DFT results

Q: What does ωB97X-D3(BJ) give for gaseous IrClBr2 (name: dibromochloroiridium)?
A: The R_Ir–Cl is 2.184 Å, the Ir–Br distance (center to ligand) is 2.310 Å, the angle Br-Ir-Br is 103 degrees, the minimum bond angle θ(Br–Ir–Cl) is 103 degrees and the largest angle subtended at Ir by Br and Cl is 154 degrees.

Task: estimate the PBE0-D3(BJ) result for gaseous IrCl (remark: spin-orbit coupling is treated only roughly).
Answer: Ir-Cl bond length (central atom to ligand) 2.146 Å, intrinsic atomic orbital charge on the central Ir 0.28 e and QTAIM atomic charge q(Ir) at the central atom 0.35 e